Relaxed structures from a DFT study of interstitial C near the interface of nitrided SiO2 on 4H-SiC(11-20)

They can include metastable forms and reference structures, such as a clean host or a free molecule. Learned potentials proposed many of the starting structures, and made any amorphous part.

A periodic cell (C69H4N12O60Si107), relaxed in r2SCAN:
252
Lattice="10.6618 0 0 0 10.0772 0 0.2082 1.0451 27.3764" pbc="T T T"
Si 2.65 0.167 0.602
C 2.746 2.13 0.575
Si 8.011 0.404 0.693
Si 0.982 2.888 0.662
Si 6.213 7.834 0.726
C 6.298 9.704 0.715
Si 6.287 2.865 0.781
Si 4.615 5.298 0.79
Si 10.032 5.398 0.765
Si 0.959 7.847 0.811
N 7.877 2.158 0.898
N 0.938 4.642 0.915
N 6.235 4.613 0.917
N 4.644 7.05 0.92
N 10.039 7.146 0.943
N 1.018 9.61 0.861
C 0.059 2.134 2.145
C 8.96 4.673 2.145
C 3.63 9.667 2.137
C 8.972 9.715 2.137
Si 0.087 0.247 2.178
Si 5.385 0.276 2.21
Si 3.606 2.753 2.214
Si 8.929 2.78 2.178
C 3.62 4.651 2.244
Si 7.188 5.296 2.21
C 7.222 7.183 2.165
Si 3.668 7.763 2.225
Si 8.993 7.814 2.199
C 5.369 2.157 2.25
Si 1.867 5.281 2.25
C 1.901 7.163 2.254
Si 2.73 0.228 3.718
Si 8.081 0.26 3.729
C 2.71 2.128 3.736
Si 0.935 2.762 3.736
Si 6.315 7.809 3.745
C 0.948 9.697 3.75
C 6.299 9.701 3.735
C 8.079 2.161 3.753
Si 6.288 2.779 3.769
C 0.955 4.655 3.777
C 6.31 4.671 3.773
Si 4.522 5.284 3.78
Si 9.841 5.293 3.75
C 4.537 7.185 3.782
C 9.845 7.196 3.768
Si 0.973 7.805 3.776
Si 5.406 0.25 5.278
Si 0.07 0.25 5.29
C 0.062 2.143 5.285
C 5.395 2.145 5.294
Si 3.613 2.761 5.284
Si 8.951 2.771 5.295
C 3.621 4.651 5.304
C 8.954 4.66 5.289
Si 1.843 5.283 5.307
Si 7.181 5.294 5.303
C 1.856 7.181 5.307
C 7.189 7.188 5.288
Si 3.634 7.807 5.302
Si 8.962 7.812 5.298
C 3.625 9.696 5.271
C 8.955 9.7 5.277
C 2.726 2.143 6.827
C 8.058 2.147 6.832
Si 0.95 2.767 6.827
Si 6.28 2.772 6.83
C 0.953 4.655 6.839
C 6.286 4.66 6.836
Si 4.509 5.287 6.838
Si 9.842 5.29 6.829
C 4.515 7.183 6.84
C 9.847 7.185 6.833
Si 0.961 7.808 6.835
Si 6.291 7.81 6.822
C 0.956 9.696 6.834
C 6.286 9.698 6.818
Si 2.731 10.327 6.82
Si 8.063 10.331 6.82
C 5.388 2.147 8.36
C 10.721 2.143 8.365
Si 3.612 2.769 8.37
Si 8.944 2.768 8.372
C 3.615 4.658 8.37
C 8.947 4.656 8.365
Si 1.839 5.288 8.371
Si 7.173 5.292 8.368
C 1.848 7.183 8.365
C 7.18 7.185 8.355
Si 3.623 7.809 8.373
Si 8.955 7.808 8.363
C 3.617 9.699 8.364
C 8.951 9.697 8.361
Si 0.065 10.327 8.376
Si 5.395 10.33 8.353
C 2.717 2.144 9.916
C 8.048 2.145 9.912
Si 0.938 2.763 9.908
Si 6.271 2.773 9.895
C 0.944 4.652 9.904
C 6.279 4.661 9.901
Si 4.505 5.291 9.903
Si 9.83 5.284 9.903
C 4.517 7.187 9.91
C 9.846 7.18 9.894
Si 0.962 7.804 9.898
Si 6.293 7.811 9.889
C 0.953 9.694 9.926
C 6.284 9.698 9.882
Si 2.728 10.326 9.911
Si 8.061 10.328 9.901
C 10.707 2.138 11.444
C 5.385 2.157 11.426
C 8.927 4.649 11.444
C 3.622 4.666 11.438
Si 1.837 5.277 11.434
Si 7.154 5.295 11.438
C 1.854 7.184 11.419
C 7.182 7.192 11.418
Si 8.969 7.809 11.427
C 8.943 9.701 11.443
Si 5.402 10.333 11.412
Si 3.596 2.774 11.458
Si 8.923 2.756 11.464
Si 3.635 7.808 11.452
C 3.615 9.705 11.457
Si 10.72 10.318 11.477
C 6.295 9.703 12.95
C 8.02 2.135 13.041
C 2.667 2.152 13.037
Si 0.892 2.73 13.013
Si 6.251 2.779 12.983
C 0.931 4.634 12.978
C 6.265 4.669 13.013
Si 4.482 5.298 12.999
Si 9.844 5.293 12.952
C 4.555 7.181 13.018
C 9.89 7.181 12.956
Si 0.997 7.797 12.974
Si 6.32 7.808 12.975
Si 2.705 10.345 13.003
Si 8.072 10.309 13.011
C 0.951 9.686 13.077
N 2.012 7.113 14.24
N 10.576 2.014 14.329
N 5.224 2.147 14.263
N 3.49 4.632 14.313
N 7.325 7.151 14.273
Si 1.879 5.378 14.413
Si 8.937 7.83 14.434
N 9.012 9.591 14.351
Si 5.341 10.458 14.367
Si 8.991 2.775 14.536
Si 3.639 2.879 14.468
C 8.991 4.678 14.53
Si 7.236 5.392 14.458
Si 3.586 7.828 14.479
C 3.644 9.693 14.478
Si 10.604 10.337 14.566
H 3.138 10.051 15.385
O 6.323 10.077 15.579
O 0.908 5.162 15.728
O 9.647 7.123 15.741
H 8.409 2.286 15.805
O 6.432 4.955 15.791
Si 9.966 5.509 15.893
O 4.172 7.32 15.905
O 3.119 2.522 15.988
O 0.461 9.893 16.077
O 4.116 4.683 17.115
Si 5.701 5.048 17.21
Si 6.361 9.987 17.16
Si 3.291 3.324 17.406
O 9.466 5.042 17.355
Si 4.596 7.581 17.44
O 5.102 9.102 17.646
O 7.749 9.313 17.568
Si 0.532 9.959 17.713
O 6.362 1.39 17.75
O 5.799 6.552 17.784
O 0.373 1.428 18.121
O 1.849 3.582 18.062
O 6.376 3.979 18.204
O 1.947 9.437 18.304
O 3.36 7.299 18.443
O 4.177 2.505 18.501
O 10.07 9.114 18.537
Si 5.79 2.555 18.682
Si 9.767 5.002 18.936
Si 0.875 2.679 18.99
Si 8.52 9.263 18.978
O 0.323 6.026 19.274
O 10.216 3.518 19.378
Si 2.694 8.452 19.36
O 8.493 5.453 19.831
O 7.883 8.019 19.779
O 8.279 10.59 19.885
O 3.926 9.172 20.11
O 6.3 2.332 20.178
O 1.694 2.256 20.305
O 1.687 7.855 20.486
Si 0.573 6.715 20.72
Si 8.32 6.8 20.732
Si 7.22 1.213 20.897
O 9.796 7.249 21.278
Si 4.562 9.865 21.416
O 6.164 10.142 21.383
O 3.81 1.198 21.541
Si 2.372 1.882 21.703
O 1.015 5.6 21.821
O 7.242 6.553 21.902
O 8.072 1.988 22.033
O 1.309 0.919 22.471
O 2.708 3.158 22.644
O 9.55 4.207 22.646
O 4.226 8.93 22.679
O 6.803 4.15 22.761
Si 8.2 3.316 22.971
Si 6.383 5.72 23.032
Si 10.828 5.125 23.122
O 4.864 6.39 23.091
Si 4.795 7.896 23.766
O 10.461 6.447 23.982
O 6.36 8.248 24.05
Si 1.036 10.82 24.058
Si 2.321 3.349 24.201
O 1.1 4.382 24.199
O 10.119 10.801 24.34
O 8.39 2.739 24.486
O 8.216 5.605 24.643
O 1.805 9.518 24.585
O 1.735 1.984 24.832
C 6.941 5.957 24.821
O 7.548 10.363 24.822
O 8.875 8.139 25.014
Si 8.795 1.286 25.074
O 3.574 3.797 25.103
O 3.953 8.182 25.131
Si 9.402 6.635 25.159
Si 7.403 8.791 25.152
Si 2.817 9.142 25.789
Si 4.049 4.012 26.633
O 9.765 6.135 26.625
O 6.947 8.451 26.644
O 3.386 10.464 26.617
O 9.046 1.277 26.672
O 5.605 3.491 26.83
H 0.447 3.646 26.797
O 1.898 8.332 26.845
O 4.11 5.633 26.875
H 5.96 11.079 27.198

A periodic cell (C69H4N12O60Si107, charge +1, net moment 1 μB), relaxed in r2SCAN:
252
Lattice="10.6618 0 0 0 10.0772 0 0.2082 1.0451 27.3764" pbc="T T T"
Si 2.638 0.159 0.603
C 2.742 2.12 0.584
Si 8.008 0.399 0.718
Si 0.978 2.839 0.671
Si 6.204 7.813 0.711
C 6.298 9.684 0.701
Si 6.254 2.844 0.794
Si 4.594 5.285 0.783
Si 9.998 5.387 0.837
Si 0.942 7.843 0.781
N 7.837 2.142 0.939
N 0.889 4.615 0.88
N 6.225 4.603 0.898
N 4.631 7.035 0.903
N 10.008 7.121 0.916
N 1.001 9.6 0.856
C 0.038 2.117 2.146
C 3.618 9.652 2.13
C 8.958 9.697 2.149
Si 0.073 0.228 2.182
Si 5.375 0.256 2.205
Si 3.59 2.736 2.22
Si 8.905 2.752 2.202
C 3.598 4.635 2.23
C 8.922 4.65 2.171
Si 1.85 5.271 2.232
Si 7.152 5.282 2.219
C 1.877 7.148 2.225
C 7.202 7.166 2.158
Si 3.653 7.751 2.211
Si 8.966 7.804 2.202
C 5.348 2.14 2.256
Si 2.718 0.214 3.718
Si 8.064 0.242 3.742
C 2.692 2.114 3.735
Si 0.919 2.744 3.739
Si 6.294 7.797 3.744
C 0.936 9.682 3.745
C 6.283 9.687 3.731
C 8.061 2.143 3.766
Si 6.269 2.76 3.776
C 0.937 4.64 3.756
C 6.284 4.655 3.77
Si 4.498 5.272 3.778
Si 9.828 5.284 3.768
C 4.516 7.171 3.769
C 9.831 7.181 3.757
Si 0.96 7.793 3.767
Si 0.058 0.236 5.292
Si 5.391 0.236 5.28
C 0.047 2.129 5.282
C 5.378 2.131 5.294
Si 3.598 2.747 5.287
Si 8.937 2.754 5.305
C 3.604 4.637 5.296
C 8.935 4.646 5.289
Si 1.831 5.272 5.302
Si 7.161 5.282 5.304
C 1.841 7.167 5.293
C 7.173 7.175 5.279
Si 3.619 7.796 5.298
Si 8.945 7.801 5.298
C 3.611 9.683 5.266
C 8.942 9.686 5.279
C 2.712 2.131 6.824
C 8.043 2.135 6.834
Si 0.938 2.754 6.827
Si 6.266 2.759 6.832
C 0.939 4.643 6.827
C 6.271 4.648 6.831
Si 4.495 5.276 6.837
Si 9.83 5.281 6.833
C 4.501 7.171 6.831
C 9.834 7.173 6.825
Si 0.948 7.797 6.831
Si 6.277 7.799 6.822
C 0.944 9.684 6.829
C 6.273 9.686 6.813
Si 2.719 10.315 6.821
Si 8.05 10.318 6.826
C 7.168 7.174 8.348
C 5.375 2.136 8.356
C 10.709 2.132 8.36
Si 3.6 2.758 8.371
Si 8.933 2.757 8.375
C 3.603 4.647 8.364
C 8.934 4.645 8.361
Si 1.829 5.278 8.368
Si 7.161 5.282 8.367
C 1.837 7.172 8.356
Si 3.611 7.799 8.37
Si 8.942 7.798 8.363
C 3.606 9.688 8.359
C 8.94 9.686 8.358
Si 5.383 10.32 8.353
Si 10.716 10.316 8.376
C 2.706 2.135 9.911
C 8.037 2.135 9.909
Si 0.927 2.754 9.906
Si 6.261 2.764 9.894
C 0.934 4.643 9.896
C 6.269 4.652 9.896
Si 4.495 5.282 9.901
Si 9.821 5.276 9.903
C 4.506 7.178 9.904
C 9.836 7.17 9.889
Si 0.951 7.795 9.896
Si 6.282 7.802 9.888
C 0.942 9.684 9.92
C 6.273 9.689 9.877
Si 2.718 10.317 9.911
Si 8.05 10.319 9.902
C 5.375 2.149 11.419
C 10.698 2.13 11.438
C 8.919 4.641 11.439
C 3.614 4.658 11.432
Si 1.829 5.269 11.43
Si 7.146 5.288 11.437
C 1.845 7.176 11.414
C 7.173 7.183 11.413
Si 8.96 7.801 11.427
C 8.934 9.692 11.438
Si 5.392 10.325 11.41
Si 8.914 2.747 11.463
Si 3.587 2.767 11.456
Si 3.625 7.801 11.451
C 3.605 9.697 11.452
Si 10.711 10.31 11.474
Si 9.839 5.285 12.949
C 6.284 9.694 12.943
C 2.658 2.148 13.033
C 8.011 2.127 13.036
Si 0.884 2.726 13.008
Si 6.243 2.774 12.978
C 0.926 4.629 12.97
C 6.259 4.663 13.008
Si 4.476 5.294 12.996
C 4.547 7.176 13.014
C 9.883 7.173 12.954
Si 0.99 7.791 12.973
Si 6.312 7.8 12.974
Si 2.696 10.341 13.001
Si 8.06 10.3 13.008
C 0.943 9.679 13.069
N 2.009 7.11 14.238
N 10.566 2.008 14.316
N 5.213 2.147 14.251
N 3.486 4.63 14.307
N 7.316 7.14 14.271
N 9.002 9.581 14.341
Si 1.877 5.375 14.407
Si 8.929 7.819 14.436
Si 5.332 10.46 14.357
Si 8.983 2.768 14.531
Si 3.633 2.878 14.464
C 8.989 4.668 14.523
Si 7.235 5.38 14.456
Si 3.584 7.828 14.481
C 3.638 9.692 14.475
Si 10.59 10.334 14.55
H 3.132 10.05 15.382
O 6.335 10.11 15.559
O 0.909 5.152 15.72
O 9.634 7.105 15.744
H 8.403 2.278 15.8
O 6.455 4.918 15.794
Si 9.967 5.491 15.89
O 4.186 7.34 15.909
O 3.123 2.53 15.988
O 0.441 9.9 16.059
O 4.147 4.691 17.114
Si 6.41 10.031 17.137
Si 5.733 5.048 17.215
Si 3.32 3.334 17.401
O 9.498 4.997 17.357
Si 4.66 7.602 17.43
O 7.828 9.399 17.515
O 5.185 9.115 17.645
O 6.404 1.428 17.744
Si 0.545 9.982 17.686
O 5.855 6.561 17.753
O 0.408 1.452 18.103
O 1.891 3.603 18.078
O 6.393 4.001 18.245
O 1.973 9.434 18.209
O 4.2 2.504 18.491
O 3.452 7.342 18.472
O 10.105 9.156 18.559
Si 5.808 2.566 18.69
Si 9.837 4.995 18.929
Si 8.543 9.3 18.949
Si 0.94 2.672 18.997
O 0.378 6.054 19.22
Si 2.734 8.519 19.309
O 10.307 3.534 19.432
O 7.877 8.018 19.669
O 8.57 5.46 19.835
O 8.254 10.576 19.919
O 3.896 9.361 20.049
O 6.276 2.313 20.2
O 1.8 2.176 20.271
O 1.74 7.914 20.442
Si 0.617 6.785 20.645
Si 8.381 6.855 20.646
Si 7.187 1.192 20.924
O 9.845 7.363 21.164
O 6.128 10.138 21.439
Si 4.532 9.819 21.45
Si 2.339 1.861 21.742
O 3.748 1.094 21.837
O 1.017 5.676 21.777
O 7.341 6.653 21.865
O 8.036 1.966 22.075
O 1.17 0.991 22.468
O 4.234 8.635 22.514
O 2.612 3.196 22.63
O 9.615 4.161 22.616
O 6.926 4.23 22.824
Si 8.259 3.297 22.969
Si 10.828 5.167 23.051
Si 6.726 5.812 23.107
O 5.217 6.334 23.455
O 10.212 6.475 23.794
Si 4.856 7.903 23.798
O 6.3 8.556 24.071
Si 0.963 10.885 24.058
Si 2.261 3.428 24.189
O 1.143 4.591 24.199
O 7.642 6.066 24.44
O 10.059 10.784 24.385
O 8.474 2.821 24.509
O 1.814 9.618 24.554
O 1.579 2.103 24.818
Si 9.023 6.793 24.786
O 8.83 8.365 24.918
O 7.472 10.579 25.019
O 3.538 3.778 25.105
O 3.921 8.209 25.098
Si 8.821 1.387 25.156
Si 7.349 8.994 25.178
Si 2.795 9.178 25.755
O 9.329 4.683 26.322
C 9.477 5.857 26.443
Si 4.032 3.995 26.624
O 6.954 8.399 26.624
O 3.37 10.48 26.608
O 9.131 1.359 26.741
O 5.589 3.479 26.83
H 0.507 3.553 26.788
O 1.86 8.353 26.795
O 4.109 5.623 26.856
H 5.962 11.076 27.189

A periodic cell (C69H4N12O60Si107, charge -3, net moment 1 μB), relaxed in r2SCAN:
252
Lattice="10.6618 0 0 0 10.0772 0 0.2082 1.0451 27.3764" pbc="T T T"
Si 2.623 0.164 0.638
C 2.709 2.121 0.596
Si 0.926 2.869 0.662
Si 9.923 5.382 0.703
Si 6.184 7.806 0.721
C 6.283 9.676 0.734
Si 8.005 0.361 0.774
Si 6.255 2.829 0.81
Si 4.574 5.269 0.802
Si 0.92 7.837 0.782
N 7.838 2.116 0.939
N 0.852 4.637 0.868
N 6.196 4.584 0.917
N 4.609 7.022 0.915
N 10.002 7.133 0.924
N 0.994 9.598 0.875
C 8.914 4.654 2.147
Si 0.057 0.229 2.201
Si 5.358 0.251 2.23
C 0.022 2.117 2.165
Si 3.565 2.736 2.236
Si 8.895 2.762 2.205
C 3.563 4.63 2.239
Si 1.8 5.262 2.221
Si 7.149 5.271 2.219
C 1.865 7.141 2.22
C 7.194 7.156 2.156
Si 3.635 7.742 2.225
Si 8.969 7.788 2.204
C 3.603 9.649 2.152
C 8.946 9.683 2.206
C 5.33 2.135 2.277
Si 2.702 0.204 3.735
Si 9.805 5.269 3.747
Si 6.291 7.789 3.74
Si 8.055 0.237 3.77
C 2.674 2.108 3.76
C 8.044 2.141 3.783
Si 0.897 2.745 3.754
Si 6.255 2.759 3.797
C 0.918 4.635 3.766
C 6.268 4.651 3.777
Si 4.479 5.266 3.78
C 4.512 7.162 3.77
C 9.825 7.167 3.76
Si 0.952 7.786 3.764
C 0.923 9.678 3.76
C 6.271 9.68 3.75
Si 0.044 0.231 5.303
Si 5.379 0.233 5.296
C 5.362 2.127 5.321
C 10.692 2.126 5.309
Si 3.584 2.745 5.308
Si 8.921 2.756 5.321
C 3.592 4.632 5.306
C 8.925 4.641 5.293
Si 1.817 5.268 5.296
Si 7.154 5.276 5.304
C 1.841 7.16 5.285
C 7.174 7.167 5.273
Si 3.614 7.792 5.292
Si 8.946 7.795 5.295
C 3.602 9.678 5.277
C 8.934 9.681 5.298
Si 0.925 2.755 6.846
C 0.936 4.64 6.835
C 6.267 4.644 6.84
Si 4.492 5.271 6.834
Si 9.825 5.277 6.825
C 4.509 7.165 6.819
C 9.842 7.165 6.816
Si 0.953 7.795 6.818
Si 6.283 7.798 6.813
C 0.941 9.681 6.839
C 6.27 9.682 6.824
Si 2.715 10.312 6.831
Si 8.045 10.31 6.836
C 2.697 2.128 6.852
C 8.029 2.131 6.863
Si 6.254 2.759 6.852
C 1.85 7.168 8.34
C 7.182 7.169 8.336
Si 8.953 7.799 8.344
C 5.365 2.134 8.387
C 10.698 2.131 8.388
Si 3.593 2.76 8.386
Si 8.927 2.759 8.393
C 3.605 4.645 8.372
C 8.939 4.644 8.368
Si 1.833 5.277 8.36
Si 7.168 5.282 8.36
Si 3.622 7.801 8.355
C 3.609 9.686 8.361
C 8.944 9.684 8.365
Si 5.381 10.315 8.354
Si 10.715 10.316 8.381
C 2.7 2.133 9.938
C 8.031 2.134 9.937
Si 0.924 2.757 9.919
Si 6.26 2.764 9.909
C 0.944 4.643 9.902
C 6.281 4.651 9.903
Si 4.507 5.283 9.89
Si 9.832 5.275 9.894
C 4.527 7.174 9.886
C 9.856 7.168 9.872
Si 0.97 7.8 9.876
Si 6.299 7.804 9.866
C 0.953 9.684 9.925
C 6.285 9.688 9.881
Si 2.724 10.312 9.905
Si 8.059 10.318 9.902
C 5.376 2.149 11.445
C 8.935 4.641 11.447
C 3.632 4.658 11.436
Si 1.848 5.274 11.415
Si 7.166 5.288 11.425
C 1.868 7.177 11.397
C 7.197 7.184 11.396
Si 3.645 7.806 11.417
Si 8.984 7.806 11.401
C 3.624 9.698 11.449
C 8.954 9.694 11.437
Si 5.408 10.325 11.403
C 10.697 2.129 11.462
Si 3.593 2.768 11.463
Si 8.917 2.75 11.471
Si 10.725 10.308 11.465
Si 9.86 5.286 12.941
C 9.909 7.173 12.938
Si 1.012 7.796 12.945
Si 6.341 7.804 12.948
C 6.309 9.695 12.941
C 2.664 2.145 13.049
Si 0.892 2.726 13.011
Si 6.251 2.776 12.984
C 0.947 4.63 12.973
C 6.28 4.664 13.016
Si 4.497 5.291 12.981
C 4.575 7.175 12.992
Si 2.718 10.34 12.988
Si 8.082 10.297 12.995
C 8.018 2.125 13.059
C 0.969 9.683 13.075
N 2.033 7.113 14.224
N 10.582 2.01 14.341
N 5.226 2.149 14.278
N 3.508 4.633 14.312
N 7.342 7.143 14.262
N 9.03 9.583 14.345
Si 5.354 10.458 14.342
Si 1.898 5.378 14.391
Si 7.259 5.387 14.446
Si 3.611 7.824 14.443
Si 8.957 7.823 14.405
Si 8.997 2.766 14.537
Si 3.642 2.879 14.457
C 9.014 4.671 14.54
C 3.666 9.686 14.468
Si 10.616 10.332 14.547
H 3.154 10.035 15.375
O 6.357 10.113 15.559
O 0.938 5.169 15.724
O 9.662 7.121 15.729
H 8.425 2.284 15.816
O 6.477 4.944 15.804
Si 9.995 5.511 15.892
O 4.207 7.319 15.88
O 3.117 2.536 15.99
O 0.469 9.905 16.076
O 4.148 4.689 17.12
Si 6.403 10.019 17.132
Si 5.735 5.05 17.21
Si 3.313 3.334 17.397
O 9.548 5.08 17.392
Si 4.641 7.596 17.403
O 7.798 9.366 17.547
O 5.158 9.112 17.614
O 6.391 1.414 17.747
Si 0.548 9.996 17.699
O 5.83 6.56 17.771
O 0.398 1.468 18.11
O 1.893 3.604 18.096
O 6.389 3.992 18.236
O 1.973 9.475 18.27
O 3.406 7.345 18.418
O 4.194 2.501 18.486
O 10.093 9.174 18.559
Si 5.801 2.559 18.69
Si 0.925 2.686 19.015
Si 9.861 5.048 18.974
Si 8.533 9.307 18.977
O 0.433 6.049 19.316
Si 2.75 8.512 19.322
O 10.288 3.552 19.416
O 7.885 8.047 19.741
O 8.595 5.533 19.867
O 8.244 10.61 19.902
O 3.976 9.268 20.048
O 6.254 2.311 20.198
O 1.762 2.179 20.294
O 1.779 7.926 20.473
Si 0.654 6.803 20.743
Si 8.421 6.903 20.741
Si 7.188 1.214 20.941
O 9.89 7.445 21.185
O 6.138 10.146 21.44
Si 4.554 9.776 21.467
O 3.713 1.033 21.77
Si 2.319 1.831 21.762
O 1.042 5.765 21.909
O 7.429 6.726 21.985
O 8.037 1.989 22.061
O 9.664 4.222 22.429
O 1.151 0.974 22.495
O 2.674 3.141 22.64
O 4.276 8.623 22.557
O 6.979 4.292 22.717
Si 8.325 3.35 22.945
Si 10.799 5.162 23.154
Si 6.803 5.824 23.207
O 5.263 6.335 23.478
Si 4.932 7.9 23.848
O 10.158 6.401 23.939
O 6.374 8.558 24.06
Si 1.029 10.832 24.105
Si 2.305 3.407 24.201
O 1.251 4.597 24.177
O 2.022 9.631 24.495
O 7.598 5.98 24.604
O 10.195 10.569 24.563
C 8.789 3 24.656
O 1.611 2.088 24.822
O 7.631 10.499 24.993
O 3.588 3.731 25.115
Si 9.055 6.521 25.108
O 8.847 8.148 25.053
O 9.426 4.024 25.201
O 4.013 8.199 25.16
Si 7.455 8.915 25.196
Si 8.965 1.318 25.277
Si 2.87 9.176 25.791
O 9.47 6.159 26.63
O 6.87 8.419 26.618
O 3.398 10.488 26.648
Si 4.025 3.976 26.653
H 0.401 3.598 26.803
O 1.861 8.387 26.78
O 9.191 1.155 26.881
O 5.576 3.454 26.859
O 4.098 5.606 26.863
H 5.97 11.076 27.213
